DFT results

| compound | space group | method | incompressibility [GPa] |
|---|---|---|---|
| Hf-Mn-Ga compound HfMnGa | I4mm, no. 107 | GGA-PBEsol | 161 |